{"compound": "lone Nb adatom at a step of Au(100) whose edge runs along a close-packed row", "method": "RPBE", "remark": "the same calculation in r2SCAN+rVV10 missed its lab check on metal adatoms; the adatom is metastable, as it's lower once it enters or rearranges the surface", "adatom adsorption energy at the lower step edge, referenced to the isolated atom (negative if bound) [eV]": -4.253}